detailed balance with unit sticking on optB88-vdW//rev-vdW-DF2 predicts that adsorbed SiFI3 on Si-terminated TaSi2(10-12) (remark: the same calculation in rev-vdW-DF2 missed its lab check on binding energies) has a base-10 logarithm of the desorption rate constant in s⁻¹ at 200 °C of 9.8, a base-10 logarithm of the desorption rate constant in s⁻¹ at 300 °C of 11.0 and a base-10 logarithm of the desorption rate constant in s⁻¹ at 400 °C of 11.8. detailed balance with unit sticking on optB88-vdW//rev-vdW-DF2 predicts that adsorbed MoCl4 on Si-terminated Mo3Si(110) (remark: the same calculation in rev-vdW-DF2 missed its lab check on binding energies) has a base-10 logarithm of the desorption rate constant in s⁻¹ at 200 °C of -14.7, a base-10 logarithm of the desorption rate constant in s⁻¹ at 300 °C of -9.0 and a base-10 logarithm of the desorption rate constant in s⁻¹ at 400 °C of -4.9. detailed balance with unit sticking on r²SCAN+rVV10//rev-vdW-DF2 predicts that C2H6 adsorbed on Si-terminated PtSi(011) (axes b < a < c) (remark: the same calculation in rev-vdW-DF2 missed its lab check on binding energies) has a base-10 logarithm of the desorption rate constant in s⁻¹ at 200 °C of 11.4, a base-10 logarithm of the desorption rate constant in s⁻¹ at 300 °C of 11.7 and a base-10 logarithm of the desorption rate constant in s⁻¹ at 400 °C of 11.9. detailed balance with unit sticking on rev-vdW-DF2 predicts that SiClI3 adsorbed on Si-terminated NbSi2(10-12) (remark: this method missed its lab check on binding energies) has a base-10 logarithm of the desorption rate constant in s⁻¹ at 200 °C of 8.9, a base-10 logarithm of the desorption rate constant in s⁻¹ at 300 °C of 10.3 and a base-10 logarithm of the desorption rate constant in s⁻¹ at 400 °C of 11.2. detailed balance with unit sticking on rev-vdW-DF2 gives the BH2Cl adsorbate on Mo(111) (remark: this method missed its lab check on binding energies; some starts fell apart, so it may be short-lived) a base-10 logarithm of the desorption rate constant in s⁻¹ at 200 °C of -10.1, a base-10 logarithm of the desorption rate constant in s⁻¹ at 300 °C of -5.4 and a base-10 logarithm of the desorption rate constant in s⁻¹ at 400 °C of -2.2. detailed balance with unit sticking on optB88-vdW//rev-vdW-DF2 predicts that (CH3)2NNH2 adsorbed on N-terminated ε-TaN(10-11) (remark: the same calculation in rev-vdW-DF2 missed its lab check on binding energies) has a base-10 logarithm of the desorption rate constant in s⁻¹ at 200 °C of -3.9, a base-10 logarithm of the desorption rate constant in s⁻¹ at 300 °C of -0.1 and a base-10 logarithm of the desorption rate constant in s⁻¹ at 400 °C of 2.5. detailed balance with unit sticking on r²SCAN+rVV10//rev-vdW-DF2 gives vtms adsorbed on Cu(111) (vtms: vinyltrimethylsilane, SiC5H12) (remark: the same calculation in rev-vdW-DF2 missed its lab check on binding energies) a base-10 logarithm of the desorption rate constant in s⁻¹ at 200 °C of 8.2, a base-10 logarithm of the desorption rate constant in s⁻¹ at 300 °C of 9.7 and a base-10 logarithm of the desorption rate constant in s⁻¹ at 400 °C of 10.8. detailed balance with unit sticking on rev-vdW-DF2 predicts that atomic F adsorbed on Ni/Si-terminated NiSi(010) (axes b < a < c) (remark: this method missed its lab check on binding energies) has a base-10 logarithm of the desorption rate constant in s⁻¹ at 200 °C of -43.1, a base-10 logarithm of the desorption rate constant in s⁻¹ at 300 °C of -33.0 and a base-10 logarithm of the desorption rate constant in s⁻¹ at 400 °C of -26.0.